First-principles data

| Formula | Space group | Case | Theory | Remark | Result |
|---|---|---|---|---|---|
| triclinic stannous sulfate | P1̄, no. 2 | - | r2SCAN+rVV10 | - | vibrational free energy (50 K) 84 meV/atom; vibrational free energy (100 K) 80 meV/atom; vibrational free energy (200 K) 67 meV/atom; vibrational free energy (298 K) 47 meV/atom; vibrational free energy (600 K) -46 meV/atom; vibrational free energy (1000 K) -222 meV/atom |
| rhombohedral Ni₂MnTi₃P₆O₂₄ | R3, no. 146 | - | r2SCAN+U | - | mean phonon frequency (Ni) 176 cm-1; mean phonon frequency (Mn) 215 cm-1; mean phonon frequency (Ti) 338 cm-1; mean phonon frequency (P) 641 cm-1; mean phonon frequency (O) 510 cm-1 |
| tetragonal Sr₄SnTe₅ (strontium tin telluride) | I4, no. 79 | - | r2SCAN+rVV10 | - | mean on site force constant (Sr) 64 N/m; mean on site force constant (Sn) 43 N/m; mean on site force constant (Te) 64 N/m |
| hexagonal Ba-Ca-Sn compound BaCaSn | P6₃mc, no. 186 | - | r2SCAN | has imaginary modes | most imaginary phonon frequency -41 cm-1 |
| BaGa4 | I4/mmm | - | r2SCAN | - | percent change of axes for 1 percent of volume (a) 0.35; percent change of axes for 1 percent of volume (c) 0.29 |
| orthorhombic ScNaP₂S₆ | Fdd2, no. 43 | - | r2SCAN | - | volume 25 Å³ per atom |
| rhombohedral WMoF₆ (tungsten molybdenum fluoride) | R3̄, no. 148 | - | r2SCAN+U | - | vibrational free energy (50 K) 51 meV/atom; vibrational free energy (100 K) 49 meV/atom; vibrational free energy (200 K) 35 meV/atom; vibrational free energy (298 K) 13 meV/atom; vibrational free energy (600 K) -93 meV/atom; vibrational free energy (1000 K) -291 meV/atom |
| triclinic Sr₂CrN₃ (strontium chromium nitride) | P1̄, no. 2 | - | r2SCAN+SOC | The undoped crystal's own electrons and holes change the coefficient by 10 μV/K or more up to 10¹⁸ per cm³ at 600 K and up to 10¹⁹ at 900 K, and the second set's often at heavier doping and lower temperature too. Those values, of which some even have their sign reversed, hang on the gap, and on giving electrons and holes the same relaxation time. r2SCAN usually makes a gap too narrow. HSE06 gives these bands a gap of 1.94 eV | undoped Seebeck coefficient (600 K) -494 μV/K; undoped Seebeck coefficient (900 K) -391 μV/K |
| orthorhombic YMnGe (yttrium manganese germanide) | Pnma, no. 62 | - | r2SCAN | - | highest mode slope 4.5 cm-1/GPa; highest mode Gruneisen parameter 1.61; least Gruneisen parameter of modes from 50 cm-1 0.6; bulk modulus 82 GPa |
| ZnMo2O7 | P21 | - | r2SCAN | - | nearest neighbours (Mo–O) 1.73 Å; nearest neighbours (Zn–O) 1.96 Å |
| AlSiS3 | P-31m | at 300 K | r2SCAN+rVV10 | - | frequency below which heat is carried in 100 nm grains (50%) 95 cm-1; frequency below which heat is carried in 100 nm grains (90%) 214 cm-1 |
| trigonal VSrSeO₆ | P3̄1c, no. 163 | calculated at 600 K | r2SCAN | - | lattice thermal conductivity 2.5 W/(m K); isotopically pure lattice thermal conductivity 2.5 W/(m K); lattice thermal conductivity in 100 nm grains 2.2 W/(m K); lattice thermal diffusivity 0.85 mm²/s; isochoric heat capacity 2.97 MJ/(m³ K); heat capacity weighted anharmonic linewidth percent of frequency 7.5 |
| orthorhombic AgCrHfS₄ (silver chromium hafnium sulfide) | Imma, no. 74 | calculated at 600 K | r2SCAN | - | frequency below which heat is carried (50%) 37 cm-1; frequency below which heat is carried (90%) 164 cm-1 |
| orthorhombic Nb₂Ni₄O₉ | Pbcn, no. 60 | - | r2SCAN+U | - | nearest neighbours (Nb–O) 1.83 Å; nearest neighbours (Ni–O) 1.98 Å |
| σ-nickel pyrophosphate | - | - | r2SCAN+U | - | mean phonon frequency (Ni) 203 cm-1; mean phonon frequency (P) 651 cm-1; mean phonon frequency (O) 533 cm-1 |
| tetragonal Ag₂BeSnS₄ (silver beryllium tin sulfide) | I4̄, no. 82 | - | r2SCAN | - | energy above hull 2 meV/atom; cohesive energy 3.62 eV/atom; density 4.62 g/cm³; formation energy with spin-orbit coupling -0.542 eV/atom |
| tetragonal Ba₂Sc₂O₅ (barium scandium oxide) | P4/mmm, no. 123 | - | r2SCAN | without LO-TO splitting | top optical phonon 739 cm⁻¹ |
| orthorhombic BaHo₂CoO₅ (barium holmium cobalt oxide) | Pnma, no. 62 | - | r2SCAN+U | has imaginary modes; without LO-TO splitting | top optical phonon 612 cm⁻¹ |
| orthorhombic potassium difluorophosphate | Pnma, no. 62 | free carriers (electrons) | HSE06+SOC | - | Seebeck coefficient at 900 K (doping 1e+18 per cm³) -561 μV/K; Seebeck coefficient at 900 K (doping 1e+19 per cm³) -364 μV/K; Seebeck coefficient at 900 K (doping 1e+20 per cm³) -178 μV/K |
| cubic perovskite YbCsF₃ | - | - | HSE06+SOC | - | undoped Seebeck coefficient (900 K) -595 μV/K |
| triclinic C₂H₁₈N₈O₈P₂ | P1̄, no. 2 | p-type carriers | r2SCAN+SOC | - | highest power factor over relaxation time (300 K) 7.5 ×10¹⁰ W/(m K² s); highest power factor over relaxation time (600 K) 12 ×10¹⁰ W/(m K² s); highest power factor over relaxation time (900 K) 13 ×10¹⁰ W/(m K² s) |
| rhombohedral potassium iodate | R3m, no. 160 | - | r2SCAN | - | largest longitudinal e 1.51 C/m²; largest longitudinal d 63.3 pC/N; largest shear d 59.5 pC/N; size of hydrostatic d 47.8 pC/N; largest longitudinal g 419 mV m/N; largest thickness coupling k2 52.8 % |
| rhombohedral SrCo₂As₂O₈ | R3̄, no. 148 | - | r2SCAN+U | - | mean phonon frequency (Sr) 78 cm-1; mean phonon frequency (Co) 213 cm-1; mean phonon frequency (As) 329 cm-1; mean phonon frequency (O) 453 cm-1 |
| monoclinic La₂N₂S | C2/c, no. 15 | p-type carriers | r2SCAN+SOC | The undoped crystal's own electrons and holes change the coefficient by 10 μV/K or more up to 10¹⁹ per cm³ at 900 K, and the second set's often at heavier doping and lower temperature too. Those values hang on the gap, and on giving electrons and holes the same relaxation time. r2SCAN usually makes a gap too narrow. HSE06 gives these bands a gap of 1.26 eV | Seebeck coefficient at 300 K (doping 1e+18 per cm³) 619 μV/K; Seebeck coefficient at 300 K (doping 1e+19 per cm³) 421 μV/K; Seebeck coefficient at 300 K (doping 1e+20 per cm³) 230 μV/K; Seebeck coefficient at 300 K (doping 1e+21 per cm³) 65 μV/K |
| trigonal TaFe₃Sr₃Si₂O₁₄ | P321, no. 150 | - | HSE06 | - | electronic permittivity 3.49; refractive index 1.87; birefringence 0.078; reflectance below the gap 0.092; electronic polarisability 33.5 Å³ per formula unit |
| trigonal zirconium tungsten molybdate | P3m1, no. 156 | - | r2SCAN and r2SCAN+rVV10 | signs depend on the cell's orientation | electrons' part of the Pockels coefficient (r22) 0.07 pm/V; electrons' part of the Pockels coefficient (r51) 0.00 pm/V; electrons' part of the Pockels coefficient (r13) 0.00 pm/V; electrons' part of the Pockels coefficient (r33) -0.22 pm/V |
| hexagonal tantalum disulfide | P6₃/mmc, no. 194 | - | r2SCAN+rVV10 | - | highest mode slope 5.7 cm-1/GPa; highest mode Gruneisen parameter 0.42; least Gruneisen parameter of modes from 50 cm-1 -0.04; bulk modulus 29 GPa |
| orthorhombic K₂PtAs₂ (potassium platinum arsenide) | Cmcm, no. 63 | free carriers (electrons) | r2SCAN+SOC | The undoped crystal's own electrons and holes change the coefficient by 10 μV/K or more up to 10¹⁸ per cm³ at 300 K, up to 10²⁰ at 600 K and up to 10²⁰ at 900 K, and the second set's often at heavier doping and lower temperature too. Those values, of which some even have their sign reversed, hang on the gap, and on giving electrons and holes the same relaxation time. r2SCAN usually makes a gap too narrow. HSE06 gives these bands a gap of 0.86 eV | Seebeck coefficient at 900 K (doping 1e+18 per cm³) 22 μV/K; Seebeck coefficient at 900 K (doping 1e+19 per cm³) 4 μV/K; Seebeck coefficient at 900 K (doping 1e+20 per cm³) -147 μV/K; Seebeck coefficient at 900 K (doping 1e+21 per cm³) -148 μV/K |
| hexagonal ScInO₃ (scandium indium oxide) | P6₃/mmc, no. 194 | - | r2SCAN | - | rms displacement at 298 K (Sc, c) 0.070 Å; rms displacement at 298 K (Sc, perpendicular to c) 0.064 Å; rms displacement at 298 K (In, c) 0.079 Å; rms displacement at 298 K (In, perpendicular to c) 0.063 Å; rms displacement at 298 K (O, c) 0.080 Å; rms displacement at 298 K (O, perpendicular to c) 0.078 Å |
| orthorhombic TaBa₂O₃N | Cmcm, no. 63 | free carriers (electrons) | HSE06+SOC | - | Seebeck coefficient at 600 K (doping 1e+18 per cm³) -538 μV/K; Seebeck coefficient at 600 K (doping 1e+19 per cm³) -340 μV/K; Seebeck coefficient at 600 K (doping 1e+20 per cm³) -145 μV/K |
| cubic HfOSe | P2₁3, no. 198 | p-type carriers | r2SCAN+SOC | - | Seebeck coefficient at 300 K (doping 1e+18 per cm³) 525 μV/K; Seebeck coefficient at 300 K (doping 1e+19 per cm³) 329 μV/K; Seebeck coefficient at 300 K (doping 1e+20 per cm³) 148 μV/K; Seebeck coefficient at 300 K (doping 1e+21 per cm³) 41 μV/K |
| monoclinic Ba₃Al₂P₄ (barium aluminum phosphide) | C2/c, no. 15 | calculated at 300 K | r2SCAN+rVV10 | - | cubic forces at classical thermal displacements percent of harmonic 19; four phonon percent of heat carrying phonons scattering 10; tunnelling percent of conductivity 7 |